Relaxed structures from a DFT study of a free-standing (-111) film of 6 cation layers cut from monoclinic (P21/c) ZrO2; with 2 H2O taken up on each face, doped with 2 N for O and 1 O vacancy per 44 Å² cell

They can include metastable forms, forms that only their symmetry keeps from distorting, and reference structures, such as a clean host or a free molecule. Many lattices were held, and may come from another functional. Learned potentials proposed many of the starting structures, and made any amorphous part.

A film (8 H, 2 N, 49 O and 24 Zr atoms), relaxed in r2SCAN+rVV10:
83
Lattice="6.7597 0 0 3.2553 6.5656 0 0 0 34.9" pbc="T T F"
H 1.501 0.76 7.006
H 4.967 0.133 7.157
H 3.76 1.133 7.207
O 4.768 1.076 7.248
O 2.162 1.192 7.554
H 8.423 3.387 7.793
O 8.472 4.255 8.23
O 5.511 3.544 8.802
O 3.358 6.56 8.951
Zr 3.583 4.437 9.345
Zr 5.351 1.5 9.445
O 3.379 2.394 9.505
Zr 2.011 0.827 9.619
O 7.222 6.443 9.583
Zr 7.014 4.449 9.92
O 7.315 2.251 10.231
O 5.094 5.393 10.504
O 9.011 4.582 10.831
O 5.143 1.758 11.486
O 2.297 1.071 11.882
O 6.833 4.201 12.058
Zr 7.082 1.973 12.388
O 3.379 6.505 12.603
Zr 5.331 5.623 12.682
O 4.025 4.029 12.909
Zr 8.818 4.939 12.85
Zr 3.822 2.001 13.071
O 7.312 6.349 13.427
O 1.829 2.931 13.613
O 5.777 2.143 13.979
O 5.129 5.998 14.692
O 9.075 5.205 15.057
O 3.589 1.776 15.232
Zr 7.088 6.128 15.581
O 6.885 4.089 15.714
Zr 2.084 3.186 15.839
Zr 5.573 2.523 15.988
O 7.533 1.621 16.12
Zr 3.818 6.149 16.268
O 4.07 3.933 16.588
O 5.34 0.511 16.783
O 5.784 6.267 17.17
O 1.879 3.602 17.84
O 5.826 2.796 18.223
O 3.592 5.929 18.419
Zr 3.844 3.716 18.745
O 3.635 1.676 18.886
Zr 5.593 0.783 19.011
Zr 2.328 0.103 19.166
O 7.543 5.778 19.292
Zr 7.33 3.745 19.431
O 0.827 1.527 19.751
O 5.35 4.664 19.96
O 2.534 3.846 20.325
O 5.4 1.168 21.017
O 2.578 0.391 21.397
O 7.103 3.514 21.588
Zr 7.377 1.309 21.883
O 3.648 5.835 22.05
Zr 5.584 4.932 22.22
Zr 2.329 4.261 22.329
O 4.294 3.353 22.441
Zr 4.068 1.321 22.602
O 7.572 5.666 22.927
O 2.101 2.252 23.151
O 6.078 1.468 23.48
O 5.384 5.339 24.242
O 2.599 4.54 24.475
O 3.839 1.042 24.716
Zr 7.405 5.459 25.077
Zr 5.922 1.812 25.414
Zr 2.467 2.564 25.38
O 7.251 3.429 25.395
Zr 4.025 5.395 25.844
O 1.179 0.995 25.887
O 4.51 3.197 25.876
O 8.914 6.446 26.158
N 6 5.484 26.949
N 2.676 3.97 27.215
H 6.238 4.668 27.505
H 6.122 6.303 27.539
H 8.654 4.372 27.727
H 3.292 3.531 27.894

A film (8 H, 2 N, 49 O and 24 Zr atoms), relaxed in r2SCAN+rVV10:
83
Lattice="6.7597 0 0 3.2553 6.5656 0 0 0 35.2" pbc="T T F"
H 1.509 0.864 7.017
H 4.974 0.228 7.158
H 3.772 1.232 7.215
O 4.779 1.172 7.252
O 2.17 1.296 7.565
H 8.442 3.464 7.808
O 8.488 4.335 8.24
O 5.525 3.629 8.812
O 0.117 0.08 8.957
Zr 3.597 4.523 9.356
Zr 5.366 1.586 9.453
O 3.394 2.48 9.521
Zr 2.025 0.913 9.628
O 7.234 6.529 9.584
Zr 7.03 4.535 9.928
O 7.328 2.336 10.242
O 5.108 5.479 10.513
O 9.022 4.673 10.84
O 5.156 1.838 11.496
O 2.309 1.155 11.893
O 6.845 4.286 12.067
Zr 7.094 2.057 12.397
O 0.136 0.025 12.618
Zr 5.342 5.708 12.693
O 4.035 4.113 12.914
Zr 8.828 5.023 12.861
Zr 3.835 2.086 13.081
O 7.323 6.433 13.44
O 1.84 3.015 13.624
O 5.787 2.233 13.989
O 5.14 6.073 14.705
O 9.085 5.285 15.07
O 3.6 1.859 15.241
Zr 7.098 6.21 15.593
O 6.896 4.171 15.737
Zr 2.093 3.267 15.848
Zr 5.584 2.602 16.001
O 7.541 1.701 16.122
Zr 3.828 6.231 16.283
O 4.08 4.013 16.604
O 5.349 0.592 16.797
O 5.791 6.358 17.179
O 1.891 3.664 17.855
O 5.837 2.869 18.24
O 3.601 6.01 18.432
Zr 3.85 3.791 18.756
O 3.644 1.756 18.911
Zr 5.601 0.86 19.037
Zr 2.335 0.184 19.179
O 7.547 5.852 19.291
Zr 7.346 3.819 19.444
O 0.833 1.6 19.785
O 5.356 4.739 19.969
O 2.545 3.95 20.341
O 5.399 1.232 21.044
O 2.592 0.439 21.4
O 7.115 3.592 21.594
Zr 7.373 1.372 21.923
O 3.654 5.912 22.126
Zr 5.615 4.999 22.185
O 4.302 3.435 22.447
Zr 2.341 4.315 22.359
Zr 4.068 1.398 22.633
O 7.604 5.739 22.964
O 2.111 2.305 23.118
O 6.049 1.617 23.519
O 5.435 5.408 24.204
O 2.571 4.547 24.558
O 3.867 1.13 24.77
Zr 7.437 5.51 25.127
Zr 5.857 1.898 25.474
Zr 2.445 2.569 25.499
O 7.208 3.505 25.535
O 1.076 1.014 25.622
Zr 4.111 5.52 25.698
O 4.419 3.379 26.02
O 8.936 6.464 26.224
N 5.96 5.7 26.922
H 2.826 0.038 27.385
N 2.457 2.441 27.593
H 6.23 4.964 27.568
H 1.701 2.116 28.183
H 3.185 2.835 28.174

A film (8 H, 2 N, 49 O and 24 Zr atoms), relaxed in r2SCAN+rVV10:
83
Lattice="6.7597 0 0 3.2553 6.5656 0 0 0 34.9" pbc="T T F"
H 1.567 0.8 7.005
H 5.035 0.182 7.163
O 4.833 1.125 7.249
H 3.826 1.179 7.207
O 2.228 1.235 7.551
H 1.72 3.457 7.788
O 8.532 4.322 8.229
O 5.573 3.606 8.801
O 0.163 0.055 8.953
Zr 3.645 4.498 9.344
Zr 5.414 1.561 9.444
O 3.44 2.453 9.494
Zr 2.073 0.888 9.618
O 7.286 6.505 9.594
Zr 7.075 4.51 9.92
O 7.376 2.313 10.227
O 5.155 5.454 10.504
O 2.314 4.633 10.832
O 5.202 1.835 11.483
O 2.356 1.14 11.88
O 6.892 4.265 12.059
Zr 7.143 2.04 12.386
O 0.18 0.005 12.584
Zr 5.388 5.691 12.68
Zr 8.874 5.009 12.848
O 4.086 4.098 12.923
Zr 3.882 2.067 13.068
O 7.368 6.418 13.421
O 1.888 2.999 13.612
O 5.839 2.194 13.98
O 5.18 6.094 14.685
O 9.13 5.284 15.051
O 3.645 1.85 15.229
Zr 7.14 6.203 15.58
O 6.938 4.16 15.688
Zr 2.142 3.262 15.823
Zr 5.627 2.597 15.986
O 7.594 1.703 16.139
Zr 3.87 6.23 16.264
O 4.121 4.014 16.579
O 5.391 0.587 16.782
O 5.839 6.31 17.166
O 1.928 3.713 17.827
O 5.884 2.878 18.214
O 3.64 6.038 18.419
Zr 3.889 3.806 18.738
O 3.669 1.764 18.833
Zr 5.634 0.879 19.029
Zr 2.356 0.208 19.157
O 7.585 5.876 19.334
Zr 7.387 3.827 19.398
O 0.865 1.627 19.799
O 5.382 4.735 19.946
O 2.624 3.969 20.335
O 5.407 1.382 21.012
O 2.591 0.439 21.318
O 7.113 3.618 21.528
Zr 7.436 1.469 21.972
Zr 5.734 5.115 22.135
O 3.713 5.906 22.155
Zr 2.227 4.448 22.328
Zr 4.124 1.263 22.633
N 2.377 2.445 22.979
N 7.527 5.792 22.953
O 5.939 1.985 23.433
O 5.371 5.089 24.133
O 2.542 4.596 24.484
O 3.9 1.094 24.805
Zr 7.389 5.493 25.114
O 0.991 0.959 25.154
Zr 2.405 2.561 25.248
Zr 5.813 1.898 25.54
O 7.25 3.496 25.542
Zr 4.063 5.512 25.622
O 4.262 3.372 26.041
O 8.953 6.422 26.204
O 5.888 5.783 26.714
H 2.631 0.139 27.079
O 2.247 1.877 27.304
H 7.466 2.049 27.714
O 6.454 2.169 27.736
H 2.904 2.27 27.886
H 6.329 3.114 27.895

A film (8 H, 2 N, 49 O and 24 Zr atoms), relaxed in r2SCAN+rVV10:
83
Lattice="6.7597 0 0 3.2553 6.5656 0 0 0 35" pbc="T T F"
H 1.577 0.853 7.013
H 5.048 0.236 7.166
H 3.838 1.231 7.213
O 4.845 1.178 7.254
O 2.238 1.287 7.56
H 8.493 3.499 7.797
O 8.544 4.365 8.236
O 5.584 3.652 8.81
O 0.174 0.101 8.958
Zr 3.656 4.545 9.351
Zr 5.424 1.608 9.454
O 3.451 2.5 9.507
Zr 2.083 0.934 9.626
O 7.296 6.551 9.596
Zr 7.088 4.557 9.927
O 7.386 2.357 10.238
O 5.166 5.5 10.51
O 2.324 4.685 10.838
O 5.213 1.873 11.494
O 2.366 1.181 11.889
O 6.903 4.309 12.065
Zr 7.152 2.081 12.397
O 0.191 0.048 12.606
Zr 5.4 5.732 12.686
O 4.094 4.139 12.92
Zr 8.886 5.047 12.857
Zr 3.891 2.111 13.08
O 7.38 6.459 13.431
O 1.897 3.04 13.623
O 5.846 2.249 13.99
O 5.196 6.113 14.693
O 9.136 5.318 15.064
O 3.654 1.885 15.24
Zr 7.151 6.24 15.583
O 6.953 4.198 15.725
Zr 2.149 3.297 15.854
Zr 5.638 2.637 15.998
O 7.598 1.731 16.138
Zr 3.88 6.258 16.267
O 4.136 4.047 16.581
O 5.399 0.623 16.794
O 5.847 6.363 17.169
O 1.956 3.699 17.863
O 5.878 2.909 18.242
O 3.641 6.043 18.406
Zr 3.899 3.824 18.748
O 3.692 1.774 18.862
Zr 5.638 0.884 19.008
Zr 2.367 0.228 19.153
O 7.603 5.888 19.344
Zr 7.383 3.838 19.464
O 0.847 1.612 19.774
O 5.384 4.801 19.947
O 2.687 3.937 20.389
O 5.418 1.323 21.047
O 2.589 0.534 21.357
N 7.123 3.627 21.589
Zr 7.382 1.519 21.92
Zr 5.758 5.149 22.12
O 3.704 5.9 22.16
Zr 2.212 4.455 22.337
Zr 4.151 1.262 22.656
N 7.563 5.852 22.997
O 2.405 2.447 23.056
O 5.954 1.919 23.491
O 5.394 5.079 24.151
O 2.541 4.538 24.508
O 3.873 1.121 24.844
Zr 7.393 5.49 25.127
O 1.025 0.97 25.232
Zr 2.408 2.554 25.376
Zr 5.817 1.896 25.569
O 7.246 3.493 25.588
Zr 4.079 5.5 25.61
O 4.27 3.378 26.106
O 8.959 6.418 26.191
O 5.891 5.771 26.74
H 2.641 0.108 27.129
O 2.249 1.938 27.404
H 7.424 2.068 27.798
O 6.418 2.168 27.791
H 6.271 3.114 27.93
H 2.907 2.329 27.987

A film (8 H, 2 N, 49 O and 24 Zr atoms), relaxed in r2SCAN+rVV10:
83
Lattice="6.7597 0 0 3.2553 6.5656 0 0 0 35" pbc="T T F"
H 1.511 0.976 6.994
H 4.965 0.309 7.117
H 3.775 1.324 7.189
O 4.781 1.253 7.22
O 2.173 1.403 7.546
H 8.462 3.506 7.793
O 8.501 4.382 8.218
O 5.533 3.684 8.789
O 0.131 0.144 8.924
Zr 3.606 4.584 9.332
Zr 5.376 1.642 9.426
O 3.979 0.022 9.528
O 3.406 2.544 9.525
Zr 2.036 0.974 9.605
Zr 7.038 4.597 9.898
O 7.339 2.396 10.222
O 5.117 5.541 10.486
O 9.024 4.767 10.809
O 5.173 1.851 11.469
O 2.318 1.198 11.869
O 6.856 4.343 12.036
Zr 7.105 2.109 12.37
O 0.154 0.086 12.648
Zr 5.354 5.754 12.672
O 4.033 4.159 12.837
Zr 8.839 5.078 12.837
Zr 3.847 2.138 13.047
O 7.332 6.48 13.432
O 1.85 3.07 13.593
O 5.788 2.349 13.941
O 5.166 6.022 14.696
O 9.093 5.308 15.057
O 3.618 1.895 15.201
Zr 7.097 6.24 15.588
Zr 2.112 3.294 15.814
O 6.924 4.214 15.836
O 7.532 1.72 15.982
Zr 5.6 2.626 15.965
Zr 3.856 6.267 16.268
O 4.098 4.035 16.59
O 5.361 0.623 16.783
O 5.783 6.52 17.155
O 1.96 3.491 17.853
O 5.818 2.828 18.199
O 3.62 5.984 18.397
Zr 3.876 3.765 18.727
Zr 5.602 0.822 19.002
O 7.517 5.82 19.101
Zr 2.32 0.159 19.232
O 3.683 1.765 19.2
Zr 7.373 3.8 19.382
O 0.79 1.59 19.709
O 5.396 4.671 19.922
O 2.598 4.221 20.313
O 5.492 0.806 21.105
N 2.333 0.262 21.513
N 7.204 3.487 21.531
Zr 7.34 1.463 21.885
Zr 5.74 4.829 22.118
O 4.245 3.391 22.292
Zr 2.249 4.16 22.315
Zr 4.025 1.263 22.575
O 7.634 5.665 22.97
O 2.133 2.273 23.179
O 6.027 1.477 23.509
O 5.372 5.273 24.131
O 2.594 4.514 24.474
O 3.841 1.045 24.738
Zr 7.411 5.431 25.086
Zr 2.413 2.489 25.382
O 7.212 3.432 25.381
O 1.04 0.916 25.515
Zr 5.824 1.8 25.533
Zr 4.092 5.439 25.642
O 4.314 3.301 26.033
O 8.905 6.334 26.195
O 5.962 5.607 26.764
H 6.008 6.469 27.211
O 2.249 2.138 27.452
O 6.402 2.246 27.73
H 7.409 2.191 27.781
H 6.197 3.188 27.82
H 2.908 2.565 28.006

A film (8 H, 2 N, 49 O and 24 Zr atoms), relaxed in r2SCAN+rVV10:
83
Lattice="6.7597 0 0 3.2553 6.5656 0 0 0 35" pbc="T T F"
H 1.494 1.056 6.995
H 4.946 0.368 7.104
O 4.771 1.313 7.214
H 3.766 1.392 7.185
O 2.158 1.477 7.549
H 8.467 3.529 7.803
O 8.499 4.412 8.218
O 5.528 3.724 8.788
O 0.128 0.186 8.918
Zr 3.601 4.627 9.331
Zr 5.371 1.684 9.425
O 3.972 0.063 9.51
O 3.404 2.587 9.535
Zr 2.032 1.016 9.603
Zr 7.036 4.639 9.894
O 7.334 2.437 10.222
O 5.114 5.584 10.483
O 9.018 4.82 10.806
O 5.172 1.878 11.469
O 2.315 1.235 11.867
O 6.853 4.381 12.032
Zr 7.102 2.148 12.368
O 0.153 0.125 12.659
Zr 5.351 5.791 12.67
O 4.028 4.195 12.822
Zr 8.837 5.115 12.836
Zr 3.846 2.174 13.045
O 7.329 6.515 13.433
O 1.848 3.107 13.591
O 5.783 2.396 13.938
O 5.165 6.04 14.696
O 9.089 5.336 15.057
O 3.615 1.925 15.198
Zr 7.093 6.268 15.588
Zr 2.109 3.322 15.814
O 6.923 4.243 15.848
O 7.527 1.746 15.969
Zr 5.598 2.655 15.965
Zr 3.853 6.295 16.267
O 4.094 4.061 16.591
O 5.358 0.651 16.782
O 5.778 6.557 17.154
O 1.957 3.503 17.854
O 5.812 2.849 18.2
O 3.616 6.006 18.395
Zr 3.87 3.786 18.727
Zr 5.597 0.842 19.003
O 7.51 5.839 19.092
Zr 2.315 0.18 19.233
O 3.68 1.786 19.209
Zr 7.368 3.82 19.381
O 7.543 1.61 19.71
O 5.391 4.692 19.921
O 2.59 4.244 20.311
O 5.488 0.817 21.107
N 2.325 0.281 21.513
N 7.196 3.508 21.529
Zr 7.332 1.482 21.886
Zr 5.73 4.848 22.117
O 4.234 3.41 22.288
Zr 2.24 4.182 22.314
Zr 4.017 1.281 22.574
O 7.622 5.683 22.971
O 2.123 2.294 23.178
O 6.015 1.503 23.508
O 5.359 5.288 24.13
O 2.58 4.531 24.473
O 3.829 1.064 24.735
Zr 7.396 5.449 25.087
Zr 2.399 2.506 25.38
O 7.2 3.45 25.388
O 1.025 0.934 25.508
Zr 5.809 1.819 25.533
Zr 4.077 5.457 25.641
O 4.299 3.319 26.035
O 8.891 6.352 26.193
O 5.946 5.632 26.762
H 5.989 6.498 27.203
O 2.24 2.136 27.449
O 6.392 2.252 27.732
H 7.399 2.194 27.78
H 6.191 3.194 27.828
H 2.899 2.562 28.005

A film (8 H, 2 N, 49 O and 24 Zr atoms), relaxed in r2SCAN+rVV10:
83
Lattice="6.7597 0 0 3.2553 6.5656 0 0 0 35.1" pbc="T T F"
H 1.492 0.985 7.006
H 4.95 0.317 7.129
H 3.761 1.333 7.199
O 4.766 1.261 7.232
O 2.155 1.413 7.556
H 8.448 3.51 7.806
O 8.486 4.387 8.229
O 5.517 3.694 8.799
O 0.116 0.15 8.933
Zr 3.59 4.593 9.341
Zr 5.36 1.652 9.438
O 3.966 0.03 9.541
O 3.391 2.552 9.53
Zr 2.021 0.984 9.614
Zr 7.025 4.604 9.908
O 7.323 2.404 10.23
O 5.103 5.55 10.497
O 9.013 4.77 10.822
O 5.157 1.868 11.479
O 2.303 1.211 11.877
O 6.842 4.35 12.045
Zr 7.089 2.12 12.383
O 0.142 0.093 12.653
Zr 5.343 5.766 12.67
O 4.024 4.173 12.861
Zr 8.826 5.084 12.851
Zr 3.831 2.148 13.064
O 7.318 6.491 13.43
O 1.837 3.079 13.608
O 5.773 2.342 13.955
O 5.164 6.048 14.705
O 9.075 5.334 15.068
O 3.598 1.9 15.217
Zr 7.084 6.257 15.588
Zr 2.085 3.307 15.849
O 6.901 4.229 15.782
O 7.52 1.731 16.032
Zr 5.577 2.67 15.978
Zr 3.86 6.264 16.26
O 4.045 4.039 16.586
O 5.359 0.64 16.775
O 5.814 6.504 17.21
O 1.873 3.55 17.884
O 5.783 2.909 18.173
O 3.598 5.977 18.351
Zr 3.82 3.803 18.774
Zr 5.582 0.824 18.866
O 3.696 1.779 19.186
Zr 2.26 0.233 19.275
O 7.559 5.889 19.404
Zr 7.299 3.752 19.495
N 7.266 1.519 19.976
O 5.335 4.772 19.962
O 2.492 4.001 20.329
O 2.617 0.432 21.444
O 7.107 3.633 21.657
Zr 7.449 1.42 22.103
O 4.309 3.364 22.225
Zr 5.586 4.99 22.216
O 3.632 5.938 22.211
Zr 2.328 4.315 22.373
Zr 3.921 1.417 22.811
O 7.572 5.776 23.016
N 2.14 2.34 23.251
O 5.917 1.652 23.486
O 5.402 5.277 24.234
O 2.546 4.579 24.577
O 3.839 1.096 24.897
Zr 7.392 5.482 25.163
Zr 2.356 2.572 25.446
O 0.972 0.97 25.466
Zr 5.795 1.859 25.614
O 7.18 3.497 25.566
Zr 4.059 5.505 25.728
O 4.274 3.368 26.115
O 8.898 6.397 26.288
O 5.915 5.728 26.825
H 2.682 0.055 27.228
O 2.216 1.999 27.505
O 6.376 2.204 27.819
H 7.384 2.109 27.851
H 6.214 3.15 27.942
H 2.864 2.397 28.094

A film (8 H, 2 N, 49 O and 24 Zr atoms), relaxed in r2SCAN+rVV10:
83
Lattice="6.7597 0 0 3.2553 6.5656 0 0 0 35" pbc="T T F"
H 1.586 0.896 7.009
H 5.054 0.284 7.166
H 3.843 1.279 7.212
O 4.851 1.226 7.253
O 2.247 1.329 7.556
H 8.498 3.558 7.794
O 8.551 4.422 8.237
O 5.591 3.705 8.809
O 0.182 0.152 8.959
Zr 5.431 1.659 9.45
Zr 3.663 4.597 9.353
O 3.457 2.552 9.5
O 4.049 0.037 9.598
Zr 2.092 0.985 9.623
Zr 7.095 4.608 9.928
O 7.396 2.41 10.233
O 5.175 5.551 10.513
O 9.094 4.734 10.841
O 5.221 1.927 11.487
O 2.377 1.231 11.886
O 6.913 4.361 12.066
Zr 7.164 2.133 12.392
O 0.205 0.098 12.604
Zr 5.413 5.784 12.687
O 4.109 4.191 12.927
Zr 8.897 5.1 12.861
Zr 3.901 2.161 13.075
O 7.391 6.512 13.436
O 1.907 3.091 13.619
O 5.857 2.284 13.978
O 5.209 6.169 14.701
O 9.161 5.364 15.065
O 3.669 1.956 15.24
Zr 7.159 6.291 15.599
O 6.953 4.25 15.698
Zr 2.157 3.357 15.855
Zr 5.641 2.682 15.984
O 7.604 1.787 16.135
Zr 3.902 6.313 16.263
O 4.156 4.105 16.629
O 5.405 0.653 16.8
O 5.898 6.476 17.202
O 1.937 3.834 17.836
O 5.88 2.904 18.163
O 3.631 6.094 18.386
Zr 3.975 3.937 18.78
Zr 5.756 1.018 19.018
O 3.751 1.811 19.023
Zr 2.264 0.362 19.206
Zr 7.414 3.728 19.459
N 7.556 1.7 19.812
N 5.664 4.923 19.822
O 2.502 4.391 20.232
O 5.4 0.961 21.019
O 2.605 0.509 21.406
O 7.21 3.596 21.631
Zr 7.381 1.384 21.97
O 4.31 3.421 22.099
Zr 5.679 5.028 22.081
Zr 2.395 4.352 22.326
O 3.736 5.938 22.265
Zr 4.126 1.419 22.614
O 7.634 5.765 22.947
O 2.195 2.339 23.132
O 6.018 1.767 23.498
O 5.487 5.21 24.168
O 2.609 4.52 24.488
O 3.895 1.103 24.755
Zr 7.442 5.465 25.08
O 1.057 0.95 25.37
Zr 2.433 2.524 25.381
O 7.274 3.478 25.524
Zr 5.85 1.86 25.557
Zr 4.138 5.48 25.619
O 4.329 3.348 26.072
O 8.963 6.39 26.174
O 5.976 5.72 26.741
H 2.739 0.044 27.15
O 2.312 1.97 27.422
H 7.461 2.083 27.796
O 6.458 2.183 27.775
H 6.306 3.131 27.898
H 2.972 2.378 27.991

A film (8 H, 2 N, 49 O and 24 Zr atoms), relaxed in r2SCAN+rVV10:
83
Lattice="6.7597 0 0 3.2553 6.5656 0 0 0 35" pbc="T T F"
H 1.59 0.835 7.02
H 5.061 0.233 7.176
H 3.845 1.224 7.219
O 4.854 1.175 7.26
O 2.252 1.272 7.564
H 8.497 3.522 7.796
O 8.552 4.386 8.239
O 5.593 3.669 8.81
O 0.182 0.111 8.967
Zr 3.666 4.557 9.354
Zr 5.434 1.622 9.452
O 3.459 2.511 9.495
Zr 2.093 0.947 9.634
O 7.309 6.564 9.616
Zr 7.097 4.568 9.932
O 7.394 2.372 10.235
O 5.176 5.51 10.519
O 2.338 4.682 10.845
O 5.218 1.905 11.49
O 2.375 1.201 11.895
O 6.913 4.326 12.071
Zr 7.155 2.098 12.404
O 0.201 0.06 12.585
Zr 5.411 5.751 12.689
Zr 8.893 5.072 12.858
O 4.108 4.163 12.954
Zr 3.911 2.128 13.083
O 7.381 6.479 13.432
O 1.907 3.06 13.625
O 5.858 2.226 13.989
O 5.201 6.164 14.708
O 9.141 5.357 15.057
O 3.661 1.917 15.256
Zr 7.152 6.266 15.597
O 6.946 4.223 15.67
Zr 2.141 3.324 15.816
Zr 5.63 2.674 16.032
O 7.608 1.758 16.16
Zr 3.888 6.29 16.261
O 4.101 4.099 16.579
O 5.393 0.613 16.812
O 5.907 6.388 17.24
O 1.941 3.766 17.84
N 5.817 2.947 18.208
O 3.638 6.076 18.396
Zr 3.925 3.896 18.714
Zr 5.714 1.061 18.966
O 3.676 1.772 19.037
Zr 2.234 0.364 19.213
Zr 7.379 3.68 19.427
N 7.569 1.69 19.827
O 5.625 4.941 19.883
O 2.506 4.353 20.242
O 5.389 1.003 21.027
O 2.601 0.458 21.406
O 7.157 3.617 21.608
Zr 7.357 1.383 21.964
O 4.3 3.433 22.122
Zr 5.657 5.024 22.165
Zr 2.37 4.353 22.298
O 3.717 5.94 22.271
Zr 4.12 1.422 22.599
O 7.623 5.758 22.971
O 2.175 2.343 23.109
O 6.003 1.776 23.504
O 5.474 5.21 24.194
O 2.602 4.523 24.5
O 3.882 1.106 24.758
Zr 7.441 5.47 25.098
O 1.042 0.95 25.368
Zr 2.422 2.526 25.371
O 7.26 3.481 25.521
Zr 5.835 1.869 25.56
Zr 4.111 5.486 25.646
O 4.317 3.352 26.082
O 8.951 6.395 26.195
O 5.962 5.723 26.757
H 2.728 0.048 27.163
O 2.295 1.988 27.416
H 7.453 2.1 27.792
O 6.448 2.193 27.775
H 6.289 3.139 27.9
H 2.956 2.401 27.98

A film (8 H, 2 N, 49 O and 24 Zr atoms), relaxed in r2SCAN+rVV10:
83
Lattice="6.7597 0 0 3.2553 6.5656 0 0 0 35" pbc="T T F"
H 1.607 1.001 6.981
H 5.05 0.323 7.074
H 3.862 1.341 7.169
O 4.87 1.266 7.192
O 2.27 1.427 7.533
H 1.808 3.49 7.767
O 8.602 4.371 8.185
O 5.63 3.684 8.752
O 0.232 0.145 8.888
Zr 3.705 4.585 9.295
Zr 5.479 1.642 9.389
O 4.078 0.023 9.495
O 3.513 2.545 9.516
Zr 2.135 0.977 9.594
Zr 7.138 4.595 9.865
O 7.429 2.395 10.192
O 5.216 5.539 10.459
O 9.117 4.775 10.764
O 5.282 1.826 11.449
O 2.407 1.202 11.854
O 6.951 4.328 12.004
Zr 7.184 2.105 12.355
O 0.247 0.078 12.601
Zr 5.439 5.745 12.649
O 4.122 4.146 12.8
Zr 8.929 5.096 12.789
Zr 3.985 2.12 13.025
O 7.39 6.457 13.384
O 1.959 3.064 13.555
O 5.917 2.344 13.971
O 5.218 5.975 14.696
O 9.133 5.336 14.962
O 3.704 1.83 15.138
Zr 2.156 3.23 15.625
Zr 7.167 6.224 15.562
O 7.041 4.192 15.919
Zr 5.616 2.645 16.102
O 0.897 1.725 16.18
Zr 3.878 6.175 16.288
O 5.423 0.596 16.777
N 3.816 3.942 16.751
O 5.844 6.391 17.149
N 5.955 2.902 18.272
O 3.709 6.063 18.475
Zr 4.08 3.809 18.794
Zr 5.699 0.891 19.019
O 3.671 1.793 18.965
O 7.612 5.801 19.123
Zr 2.427 0.217 19.158
Zr 7.287 3.831 19.587
O 0.929 1.628 19.857
O 5.448 4.81 20.072
O 2.539 3.984 20.239
O 5.478 1.147 21.059
O 2.665 0.428 21.456
O 7.158 3.579 21.656
Zr 0.672 1.345 21.97
Zr 5.677 5.018 22.246
O 3.72 5.899 22.203
O 4.347 3.417 22.344
Zr 2.421 4.296 22.317
Zr 4.175 1.388 22.642
O 7.676 5.717 22.992
O 2.196 2.307 23.147
O 6.096 1.652 23.55
O 5.501 5.297 24.25
O 2.656 4.523 24.53
O 3.936 1.1 24.798
Zr 7.497 5.465 25.13
Zr 2.477 2.522 25.409
O 1.101 0.95 25.491
O 7.294 3.475 25.497
Zr 5.896 1.855 25.593
Zr 4.152 5.478 25.72
O 4.379 3.351 26.105
O 8.994 6.376 26.249
O 6.026 5.684 26.817
H 6.068 6.562 27.238
O 2.343 2.082 27.468
O 6.496 2.238 27.8
H 7.503 2.165 27.829
H 6.315 3.182 27.909
H 3.008 2.505 28.019

A film (8 H, 2 N, 49 O and 24 Zr atoms), relaxed in r2SCAN+rVV10:
83
Lattice="6.7597 0 0 3.2553 6.5656 0 0 0 35" pbc="T T F"
H 1.561 0.904 7.014
H 5.021 0.266 7.154
O 4.828 1.21 7.246
H 3.82 1.272 7.21
O 2.223 1.335 7.563
H 8.492 3.508 7.81
O 8.538 4.379 8.242
O 5.575 3.674 8.809
O 0.169 0.122 8.955
Zr 5.417 1.629 9.443
Zr 3.648 4.565 9.355
O 3.445 2.522 9.519
O 4.03 0.005 9.579
Zr 2.077 0.952 9.627
Zr 7.078 4.579 9.929
O 7.381 2.38 10.232
O 5.159 5.521 10.515
O 9.074 4.716 10.842
O 5.212 1.879 11.483
O 2.358 1.198 11.887
O 6.895 4.326 12.066
Zr 7.149 2.1 12.385
O 0.194 0.068 12.62
Zr 5.397 5.749 12.704
O 4.089 4.156 12.923
Zr 8.881 5.074 12.859
Zr 3.887 2.125 13.062
O 7.379 6.481 13.422
O 1.89 3.062 13.616
O 5.843 2.263 13.97
O 5.21 6.111 14.718
O 9.13 5.34 15.076
O 3.646 1.905 15.214
Zr 7.146 6.255 15.593
O 6.949 4.206 15.699
Zr 2.138 3.307 15.816
Zr 5.627 2.652 15.964
O 7.599 1.749 16.141
Zr 3.87 6.275 16.306
O 4.112 4.043 16.584
O 5.381 0.669 16.784
O 5.937 6.382 17.236
O 1.924 3.733 17.848
O 5.85 2.957 18.184
N 3.615 6.061 18.427
Zr 3.896 3.944 18.712
Zr 5.754 1.01 18.985
O 3.714 1.758 18.995
Zr 2.22 0.33 19.187
Zr 7.418 3.688 19.457
N 7.565 1.72 19.834
O 5.67 4.891 19.874
O 2.493 4.289 20.265
O 5.396 0.933 21.026
O 2.587 0.431 21.408
O 7.162 3.596 21.641
Zr 7.36 1.356 21.961
O 4.304 3.402 22.128
Zr 5.655 5.001 22.17
Zr 2.37 4.324 22.329
O 3.715 5.907 22.278
Zr 4.121 1.389 22.595
O 7.62 5.736 22.983
O 2.179 2.31 23.119
O 6.003 1.74 23.502
O 5.471 5.183 24.201
O 2.6 4.494 24.509
O 3.883 1.08 24.761
Zr 7.437 5.444 25.106
O 1.041 0.921 25.376
Zr 2.423 2.495 25.376
O 7.259 3.453 25.522
Zr 5.836 1.842 25.558
Zr 4.111 5.457 25.655
O 4.316 3.324 26.087
O 8.95 6.367 26.2
O 5.96 5.697 26.764
H 2.725 0.022 27.17
O 2.295 1.956 27.421
H 7.45 2.071 27.796
O 6.446 2.165 27.776
H 6.287 3.111 27.902
H 2.957 2.368 27.986
